Computed values

## Al2PAs (P-6m2), (11-20) surface, 5.5 Å film
DFT-PBEsol results
remark: doubtful
workfunction: 5.4 eV

## (110) InMgRhZr surface (F-43m, #216), 7.0 Å slab
hybrid DFT (HSE06) results
workfunction: 3.9 eV

## BiHfTe (R-3m, #166), two-dimensional (2D) nanosheet, 3-layer slab
mBEEF results
remark: doubtful
workfunction: 4.9 eV

## (100) Ag₃Cu surface (P4/nmm, #129), 4.3 Å slab
DFT (r2SCAN) results
remark: doubtful
workfunction: 4.2 eV